Computed values

Crystal, System, Theory, Remark, log10[k(250 °C)/s⁻¹] for the adsorbed precursor state reacting
a-MoO3 with 4.1 OH/nm² (Mo native oxide model), "reaction Hf(NMe2)4 → Hf(NMe2)3* + NMe2* (Hf(NMe2)4 = tetrakis(dimethylamido)hafnium) at a full inhibitor layer of aniline (bound by aniline + OH* → C6H6N* + H2O; 2.7 per nm²), 1.46 nm² supercell, gas pressure 10 Pa", transition-state theory on optB88-vdW//r2SCAN+rVV10, "not checked against measurements; a structure isn't fully relaxed; from a constrained structure, not a true saddle; its electronic state is in doubt; one patch of a glass that a learned potential made; with estimated vibrations", 8.2
amorphous HfO2 with 6.7 OH per nm², "reaction O-[C3H7Cl2Si]* + HfCp(NMe2)3 → O-Hf(C5H5)(NMe2)2* + [C3H7Cl2Si]NMe2* (HfCp(NMe2)3 = (cyclopentadienyl)tris(dimethylamido)hafnium) at a full inhibitor layer of trichloro(propyl)silane (bound by Si(nPr)Cl3 + H* → SiC3H7Cl2* + HCl; 2.5 per nm²), less one molecule per cell,, 1.19 nm² cell, gas at 10 Pa", transition-state theory on rev-vdW-DF2//r2SCAN+rVV10, not checked against measurements; one patch of a glass that a learned potential made; with estimated vibrations, -13.3
amorphous SiO2 with 4.1 OH per nm², "reaction O-H* + Hf(MeCp)2Me(OMe) → O-Hf(MeCp)2Me* + MeOH (Hf(MeCp)2Me(OMe) = methoxo(methyl)bis(methylcyclopentadienyl)hafnium) at a full inhibitor layer of butylphosphonic acid (bound by BuPO3H2 + OH* → PC4H10O3* + H2O; 3.4 per nm²), 1.45 nm² cell, gas at 10 Pa", transition-state theory on rev-vdW-DF2//r2SCAN+rVV10, not checked against measurements; a higher saddle may lie on the way; a spectator ligand has slipped on or left its metal; an unconfirmed saddle; one patch of a glass that a learned potential made; the slab has a lower form; with estimated vibrations, -23.3
bare (111) face of copper, "reaction Hf(NMe2)4 → C8H23HfN4* + H* (by C-H scission; Hf(NMe2)4 = tetrakis(dimethylamido)hafnium) at a full inhibitor layer of 1-hexyne (bound by BuCCH → C6H9* + ½ H2; 6.1 per nm²), 1.48 nm² supercell, gas pressure 10 Pa", transition-state theory on optB88-vdW//r2SCAN+rVV10, "not checked against measurements; a surface atom is drawn up, over an unknown barrier; from a constrained structure, not a true saddle; with estimated vibrations", -34.9
amorphous Si3N4 with 4.3 NH2 and 4.3 NH per nm², "reaction [C4H10N]H* + Ru(EtCp)2 → [C4H10N]Ru(EtCp)* + EtCpH (Ru(EtCp)2 = bis(ethylcyclopentadienyl)ruthenium) at a full inhibitor layer of butylamine (bound by BuNH2 → C4H11N*; 1.7 per nm²), 1.16 nm² cell, gas at 10 Pa", transition-state theory on HSE06-D3(BJ)//r2SCAN+rVV10, not checked against measurements; a spectator ligand has slipped on or left its metal; an unconfirmed saddle; its edge-sharing tetrahedra may be unusually reactive; one patch of a glass that a learned potential made; other bonds change too; the slab has a lower form; with estimated vibrations, -22.1
amorphous Ta2O5 surface bearing 4.7 OH groups per nm², "reaction Hf(NMe2)4 → HfC8H24N4(H2)* (in which the surface's O-H bond parts, with what it took from the surface in brackets; Hf(NMe2)4 = tetrakis(dimethylamido)hafnium) at a full inhibitor layer of trimethoxy(propyl)silane (bound by Si(nPr)(OMe)3 + H* → SiC5H13O2* + CH4O; 1.6 per nm²), 1.27 nm² supercell, gas pressure 10 Pa", transition-state theory on ωB97M-V//r2SCAN+rVV10, "not checked against measurements; from a constrained structure, not a true saddle; one patch of a glass that a learned potential made; the slab has a lower form; the top may be a constrained point on the way into the layer; with estimated vibrations", -0.4
bare (110) face of molybdenum, "reaction HfCp(NMe2)3 → Hf(C5H5)(NMe2)2* + NMe2* (HfCp(NMe2)3 = (cyclopentadienyl)tris(dimethylamido)hafnium), 1.12 nm² supercell, gas pressure 10 Pa", transition-state theory on optB88-vdW//r2SCAN+rVV10, r2SCAN+rVV10 missed its lab check on sticking probabilities; crowded by its periodic images; with estimated vibrations, 7.2
amorphous Al2O3 surface bearing 7.2 OH groups per nm², "reaction Mo(MeCp)(CO)2(NO) → Mo(MeCp)(CO)(NO)* + CO (Mo(MeCp)(CO)2(NO) = dicarbonyl(methylcyclopentadienyl)(nitrosyl)molybdenum) at a full inhibitor layer of acetylacetone (enol) (bound by Hacac + OH* → C5H7O2* + H2O; 3.6 per nm²), less one molecule per cell,, 1.11 nm² supercell, gas pressure 10 Pa", transition-state theory on rev-vdW-DF2//r2SCAN+rVV10, not checked against measurements; one patch of a glass that a learned potential made; the slab has a lower form; with estimated vibrations, -10.4
bare (0001) face of ruthenium, "reaction [C4H9S]* + HfCp(NMe2)3 → NMe2* + [C4H9S]Hf(C5H5)(NMe2)2 (HfCp(NMe2)3 = (cyclopentadienyl)tris(dimethylamido)hafnium) at a full inhibitor layer of butanethiol (bound by BuSH → C4H9S* + ½ H2; 5.7 per nm²), 1.57 nm² supercell, gas pressure 10 Pa", transition-state theory on rev-vdW-DF2//r2SCAN+rVV10, "not checked against measurements; a structure isn't fully relaxed; a surface atom is drawn up, over an unknown barrier; an inhibitor lifts off the surface, over an unknown barrier; from a constrained structure, not a true saddle; with estimated vibrations", -53.4
bare TiN(100), "reaction MoCp2H2 → MoH2(C5H5)* + C5H5* (MoCp2H2 = bis(cyclopentadienyl)dihydridomolybdenum) at a full inhibitor layer of butanethiol (bound by BuSH → C4H9S* + ½ H2; 5.6 per nm²), less one molecule per cell,, 1.78 nm² cell, gas at 10 Pa", transition-state theory on rev-vdW-DF2//r2SCAN+rVV10, "not checked against measurements; from a constrained structure, not a true saddle; the inhibitors move aside, over an unknown barrier; the reference layer relaxed to a lower form; with estimated vibrations", -22.8
amorphous TiO2 surface bearing 4.1 OH groups per nm², "reaction O-[C4H12NSi]* + TiCl4 → O-TiCl3* + [C4H12NSi]Cl* at a full inhibitor layer of bis(dimethylamino)dimethylsilane (bound by SiMe2(NMe2)2 + H* → SiC4H12N* + C2H7N; 2.0 per nm²), 1.46 nm² supercell, gas pressure 10 Pa", transition-state theory on rev-vdW-DF2//r2SCAN+rVV10, not checked against measurements; one patch of a glass that a learned potential made; with estimated vibrations, 2.4
wurtzite-type CoO(0001) surface with a bridging OH coverage of 5.7 nm⁻² (model of the native oxide of Co), "reaction HfCl4 → HfCl3* + Cl* at a full inhibitor layer of butanethiol (bound by BuSH + OH* → C4H9S* + H2O; 5.7 per nm²), 1.40 nm² supercell, gas pressure 10 Pa", transition-state theory on rev-vdW-DF2//r2SCAN+rVV10, "not checked against measurements; a structure isn't fully relaxed; from a constrained structure, not a true saddle; this method nearly closes the oxide's gap; with estimated vibrations", -19.5
bare (110) face of tungsten, "reaction Hf(NEtMe)4 → Hf(NEtMe)3* + NEtMe* (Hf(NEtMe)4 = tetrakis(ethylmethylamido)hafnium) at a full inhibitor layer of 3-hexyne (bound by hexyne → C6H9* + ½ H2; 3.4 per nm²), 1.48 nm² supercell, gas pressure 10 Pa", transition-state theory on rev-vdW-DF2//r2SCAN+rVV10, "not checked against measurements; from a constrained structure, not a true saddle; with estimated vibrations", -45.2
amorphous WO3 with 4.1 OH/nm² (model of the native oxide on W), "reaction Hf(NEtMe)4 → Hf(NEtMe)3* + NEtMe* (Hf(NEtMe)4 = tetrakis(ethylmethylamido)hafnium), 1.46 nm² supercell, gas pressure 10 Pa", transition-state theory on rev-vdW-DF2//r2SCAN+rVV10, "this method missed its lab check on sticking probabilities; from a constrained structure, not a true saddle; one patch of a glass that a learned potential made; with estimated vibrations", 10.5
"Cu2O(100) surface bearing 5.6 bridging OH groups per nm², representing the native oxide of copper", "reaction RuCpEt(CO)2 → Ru(C5H5)Et(CO)* + CO (RuCpEt(CO)2 = dicarbonyl(cyclopentadienyl)(ethyl)ruthenium), 1.43 nm² supercell, gas pressure 10 Pa", transition-state theory on optB88-vdW//r2SCAN+rVV10, r2SCAN+rVV10 missed its lab check on sticking probabilities; a lower path may exist; with estimated vibrations, -3.8